Calculated properties

According to DFT (PBEsol), beta′-AgMg has a density of states within about 0.2 eV of the Fermi level of 0.284 states/eV per atom and a mean Fermi velocity of 12.87 10⁵ m/s.
According to vdW-DF-cx, CaRhSe3 [Cmcm, no. 63] has a density of states within about 0.2 eV of the Fermi level of 0.532 states/eV per atom.
According to TM, SrAuBi [R3m, no. 160] has a density of states within about 0.2 eV of the Fermi level of 0.195 states/eV per atom.
According to hybrid DFT (HSE06), Ti6CoZn [I4/mmm, no. 139] has a density of states within about 0.2 eV of the Fermi level of 0.562 states/eV per atom, a spin polarisation near the Fermi level of 5.65 % and a largest spin moment on one atom of 1.804 μB.
At the DFT (PBEsol) level, hcp elemental iron [P63/mmc, no. 194] (+2.4% [11-20]/[1-100] shear strain) shows a density of states within about 0.2 eV of the Fermi level of 1.190 states/eV per atom, a mean Fermi velocity of 3.666 10⁵ m/s, an energy relative to the unstrained cell of 3.661 meV/atom and a shear stress of 4.897 GPa.
At the DFT (PBEsol) level, NiCo3Ge3Si [R3, no. 146] (biaxially strained by -2.4% in the (10-10) plane) shows a density of states within about 0.2 eV of the Fermi level of 0.415 states/eV per atom, an energy relative to the unstrained cell of 14.99 meV/atom and a mean in-plane stress, positive in tension of -8.837 GPa.
According to DFT (r2SCAN), LuCoGa5 [P4/mmm, no. 123] has a density of states within about 0.2 eV of the Fermi level of 0.262 states/eV per atom.
According to LAK, rock-salt cadmium(II) telluride (biaxially strained by +1.5% in the (111) plane) has a density of states within about 0.2 eV of the Fermi level of 0.427 states/eV per atom, a mean Fermi velocity of 4.368 10⁵ m/s, an energy relative to the unstrained cell of 2.897 meV/atom and a mean in-plane stress, positive in tension of 1.071 GPa.
According to PBEsol+SOC, EuNi4Sb2 [R-3m] has a density of states within about 0.2 eV of the Fermi level of 1.147 states/eV per atom, a largest spin moment on one atom of 6.477 μB and a largest orbital moment on one atom, in size of 0.383 μB.
According to BEEF-vdW, Ir4Pt3 [Imm2, no. 44] has a density of states within about 0.2 eV of the Fermi level of 1.304 states/eV per atom.
At the optB88-vdW level, C15 TiCr2 (external pressure of 4 GPa) shows a density of states within about 0.2 eV of the Fermi level of 0.571 states/eV per atom.
At the BLYP level, ordered SrPdSi0.5Ge2.5 [Amm2, no. 38] shows a density of states within about 0.2 eV of the Fermi level of 0.362 states/eV per atom.
As measured, unstrained MnPd3 (long-period Cu3Au-type superlattice, I4/mmm) has an ordered moment of 4.1 μB (powder, for Mn, neutron diffraction). At the rMS-RPBEl level, D023 MnPd3 (biaxially strained by -4.5% in the (001) plane) shows a density of states within about 0.2 eV of the Fermi level of 0.697 states/eV per atom, a spin polarisation near the Fermi level of -13.37 % and a largest spin moment on one atom of 4.104 μB.
According to DFT (PBEsol), NbNi4Al [F-43m, no. 216] has a density of states within about 0.2 eV of the Fermi level of 1.042 states/eV per atom, a shear modulus (Hill average) of 90.89 GPa, a Young's modulus (Hill average) of 239.1 GPa, an elastic constant C11 of 308.8 GPa, an elastic constant C12 of 169.6 GPa and an elastic constant C44 of 108.7 GPa.
According to DFT (PBEsol), RuPdNi2B2 [Fmm2, no. 42] (remark: doubtful: the average over energy may be far from the value at the Fermi level itself, and can even change the other way) has a density of states within about 0.2 eV of the Fermi level of 0.505 states/eV per atom.
At the TASK level, IrCoPb2 [P4/mmm, no. 123] shows a density of states within about 0.2 eV of the Fermi level of 0.493 states/eV per atom, a mean Fermi velocity of 5.090 10⁵ m/s, a spin polarisation near the Fermi level of -19.75 % and a largest spin moment on one atom of 1.862 μB.
According to r²SCAN-L, Y3ScIn4 [Im-3m, no. 229] has a density of states within about 0.2 eV of the Fermi level of 0.533 states/eV per atom.
At the hybrid DFT (HSE06) level, ScTiNi2 [P4/mmm, no. 123] shows a density of states within about 0.2 eV of the Fermi level of 0.572 states/eV per atom and a mean Fermi velocity of 5.647 10⁵ m/s.
According to r²SCAN+SOC, CaLaSe2 [P4/mmm, no. 123] (biaxially strained by -0.75% in the (001) plane) has a density of states within about 0.2 eV of the Fermi level of 0.340 states/eV per atom, a mean Fermi velocity of 7.125 10⁵ m/s, an energy relative to the unstrained cell of 1.635 meV/atom and a mean in-plane stress, positive in tension of -1.298 GPa.
According to TPSS, Ni3AuIn2 [P6/mmm, no. 191] (-2.4% biaxial strain parallel to (0001), zero out-of-plane strain) has a density of states within about 0.2 eV of the Fermi level of 0.772 states/eV per atom, an energy relative to the unstrained cell of 21.69 meV/atom and a mean in-plane stress, positive in tension of -8.719 GPa.
At the DFT (PBEsol) level, Pt5Pd2Zn [I4/mmm, no. 139] (biaxially strained by +1.2% in the (100) plane) shows a density of states within about 0.2 eV of the Fermi level of 0.998 states/eV per atom, an energy relative to the unstrained cell of 2.801 meV/atom and a mean in-plane stress, positive in tension of 2.561 GPa.
According to DFT (PBEsol), PtCoO2 [R-3m] (+2.25% shear strain between [1-100] and [0001]) has a density of states within about 0.2 eV of the Fermi level of 0.177 states/eV per atom, a mean Fermi velocity of 6.236 10⁵ m/s, an energy relative to the unstrained cell of 1.349 meV/atom and a shear stress of 1.903 GPa.
According to hybrid DFT (HSE06), Cr2TaMoC4 [Pmm2, no. 25] has a density of states within about 0.2 eV of the Fermi level of 0.296 states/eV per atom.
According to rVV10, AgNSiO [Cmcm] has a density of states within about 0.2 eV of the Fermi level of 0.379 states/eV per atom.